First-principles data

r2SCAN meta-GGA predicts that FePdAl₂ in P4/mmm has a net magnetic moment μ of 0.00 Bohr magnetons per atom.
r2SCAN+rVV10 gives Cu4AgZn4Ga in P4/m a net magnetic moment μ of 0.00 Bohr magnetons per atom.
r2SCAN+U gives NiFe₂O₄ in C2/m a net magnetic moment μ of 0.00 Bohr magnetons per atom. As measured, NiFe2O4 (inverse spinel, Fd-3m) has a saturation moment per atom of 0.343 μB (0 K).
r2SCAN meta-GGA gives Sc4B in P-3m1 (remark: the magnetic order is undecided) a net magnetic moment μ of 0.40 Bohr magnetons per atom.
r2SCAN+rVV10 gives Mg₂NiP₂ in I-42d a net magnetic moment μ of 0.00 Bohr magnetons per atom.
rev-vdW-DF2 gives hexagonal Ge₂Sb₂Te₅ a net magnetic moment μ of 0.00 Bohr magnetons per atom.
r2SCAN meta-GGA predicts that BaSr₅As₃ in P1 has a net magnetic moment μ of 0.00 Bohr magnetons per atom.
r2SCAN meta-GGA predicts that Sr₂RhO₅ in P2₁2₁2₁ has a net magnetic moment μ of 0.00 Bohr magnetons per atom.
r2SCAN meta-GGA predicts that WCo₃B₂ in R-3m has a net magnetic moment μ of 0.00 Bohr magnetons per atom.
r2SCAN+rVV10 predicts that CoPtGa₂Te₆ in Pm has a net magnetic moment μ of 0.00 Bohr magnetons per atom.
r2SCAN meta-GGA gives MgSiO₃ in P2₁ a net magnetic moment μ of 0.00 Bohr magnetons per atom.
r2SCAN+U predicts that AlRuVO₅ in P2/c has a net magnetic moment μ of 0.00 Bohr magnetons per atom.
r2SCAN+rVV10 gives ordered In₀.₅Ga₀.₅Se in Pm a net magnetic moment μ of 0.00 Bohr magnetons per atom.
r2SCAN+rVV10 predicts that AgSn₂Bi₃ in P4bm has a net magnetic moment μ of 0.00 Bohr magnetons per atom.
r2SCAN meta-GGA gives Cr₃Zn₂N in P4₁32 (remark: the magnetic order is undecided) a net magnetic moment μ of 0.50 Bohr magnetons per atom.
r2SCAN meta-GGA predicts that KCr₄O₈ in I4/m has a net magnetic moment μ of 0.69 Bohr magnetons per atom. Measurements on it find a saturation moment per atom of 0.68 μB.
r2SCAN meta-GGA gives Cd₃Be₂O₅ in Pca2₁ a net magnetic moment μ of 0.00 Bohr magnetons per atom.
r2SCAN+rVV10 gives Zr₂O₃(CO₃) in P-1 a net magnetic moment μ of 0.00 Bohr magnetons per atom.
r2SCAN+rVV10 predicts that CoTi₂Te₅ in P6₃/mmc (remark: the magnetic order is undecided) has a net magnetic moment μ of 0.00 Bohr magnetons per atom.
r2SCAN meta-GGA predicts that Zr₂Be₂SiB in P-62m has a net magnetic moment μ of 0.00 Bohr magnetons per atom.
r2SCAN meta-GGA gives Mn₃Ir in P6₃/mmc a net magnetic moment μ of 1.00 Bohr magnetons per atom.
r2SCAN meta-GGA gives Rb2AgO(NO3) in Pca21 a net magnetic moment μ of 0.00 Bohr magnetons per atom.
r2SCAN meta-GGA predicts that TaV₅C₃ in C2/m has a net magnetic moment μ of 0.00 Bohr magnetons per atom.
HSE06 hybrid DFT predicts that NaNiPO₄ in Fdd2 has a net magnetic moment μ of 0.00 Bohr magnetons per atom.